First-principles data

crystal & symmetry & functional & signed distance to the hull of all other phases (positive above) [meV/atom] \\
\hline
BaSr$_3$Nb$_2$Mo$_2$O$_{12}$ & P$\bar{4}$, tetragonal & DFT-r2SCAN & 8 \\